DFT results

ScAl (No. 221), La_Sc defect, Δμi ≤ 0 and vacancy E_f ≥ 0 as the only bounds on the rich limits, no limits from other compounds by r²SCAN (remark: not checked against measurements; may not be converged with the cell's size) => solution energy (Sc-rich, La from bulk La) 0.95 eV, solution energy (Al-rich, La from bulk La) -0.03 eV
TiAlN2 (No. 141), Be_i defect, atomically ordered alloy by r²SCAN (remark: not checked against measurements) => solution energy (against bulk Be) 4.59 eV
single La interstitial in low-density amorphous SiO2, q = +1, midgap Fermi level, mean over the most stable site in each supercell by r²SCAN (remark: not checked against measurements; the glass is a bond-switching model) => solution energy (against bulk La) -1.33 eV, solution energy (against a free La atom) -5.26 eV
titanium disilicide (TiSi2) (No. 63), Ga_Si defect, most favorable crystallographically distinct site, rich conditions limited only by the pure elements or spontaneous vacancies, no other intermetallics or compounds included by r²SCAN (remark: not checked against measurements) => solution energy (Ti-rich, Ga from bulk Ga) -0.74 eV, solution energy (Si-rich, Ga from bulk Ga) -0.03 eV
one extra Fe atom in 7% F fluorosilicate glass (SiOF), q = +3, midgap Fermi level, mean over the most stable site in each supercell by HSE06 on r2SCAN geometries (remark: not checked against measurements; the glass is a bond-switching model) => solution energy (against a free Fe atom) 3.82 eV
Ta4N5 (No. 87), fluorine trapped by the nitrogen vacancy, most favorable of the nonequivalent N sites, F surrounded by 4 Ta and 12 N, counting the cost of creating the vacancy, chemical potentials of F from gaseous F2 and of N from its elemental phase by r2SCAN+rVV10 on rescaled r2SCAN geometries (remark: not checked against measurements) => solution energy (without zero-point energy) -0.16 eV, solution energy (with zero-point energy from r2SCAN) -0.15 eV
an extra Y atom in hydrogenated amorphous silicon carbonitride (SiCN:H) with 21% H, charge +1, Fermi level at mid-gap, mean over cells' lowest sites by r²SCAN (remark: not checked against measurements; the glass is a bond-switching model; the guest binds to a flaw of the glass in some cells; the glass settled further in some cells) => solution energy (against bulk Y) -2.30 eV, solution energy (against a free Y atom) -6.41 eV
hafnium(IV) carbide (HfC) (No. 225), In_i defect by r²SCAN (remark: not checked against measurements; it pushes an atom of C off its site) => solution energy (against bulk In) 10.06 eV
IrSi (Pnma), interstitial S, most stable site, S next to 1 Si and 3 Ir, host Si displaced off the lattice sites, S taken from H2S with release of H2 by r²SCAN (remark: not checked against measurements) => solution energy (without zero-point energy) 3.09 eV, solution energy (with zero-point energy) 3.04 eV
amorphous Ti47N33O20 with one added Mg atom, relaxation started from the biggest holes in the network, averaged over sites by r²SCAN (remark: not checked against measurements; a learned potential made the glass; the glass settled further at some sites) => solution energy (against bulk Mg) -0.08 eV
osmium (Os) (No. 194), Ta_Os defect by PBEsol on r2SCAN geometries (remark: not checked against measurements) => solution energy (against bulk Ta) -0.66 eV
zirconium boride (ZrB2) (No. 191), Pd_i defect by PBEsol on r2SCAN geometries (remark: not checked against measurements; may not be converged with the cell's size; it pushes an atom of B off its site) => solution energy (against bulk Pd) 7.70 eV
TiC (Fm-3m), Ga on C's site, rich limits set by the pure elements or spontaneous vacancies, ignoring other compounds by RPBE on r2SCAN geometries (remark: not checked against measurements) => solution energy (Ti-rich, Ga from bulk Ga) 3.08 eV, solution energy (C-rich, Ga from bulk Ga) 3.58 eV
cobalt monoaluminide (CoAl) (No. 221), phosphorus trapped by the cobalt vacancy, P coordinated by 8 Al and 6 Co, vacancy formation energy included, P referenced to P2 gas and removed Co to elemental Co by r²SCAN (remark: not checked against measurements; run without spin, though r2SCAN would give the crystal moments) => solution energy (without zero-point energy) 1.75 eV, solution energy (with zero-point energy) 1.78 eV
ditantalum carbide (Ta2C) (No. 164), Sb_C defect, Δμi ≤ 0 and vacancy E_f ≥ 0 as the only bounds on the rich limits, no limits from other compounds by RPBE on r2SCAN geometries (remark: not checked against measurements) => solution energy (Ta-rich, Sb from bulk Sb) 6.73 eV, solution energy (C-rich, Sb from bulk Sb) 8.72 eV
amorphous Al2O3 with one added Pt atom, q = -1, midgap Fermi level, mean over the most stable site in each supercell by r2SCAN+rVV10 on r2SCAN geometries (remark: not checked against measurements; a learned potential made the glass) => solution energy (against bulk Pt) 3.90 eV, solution energy (against a free Pt atom) -2.21 eV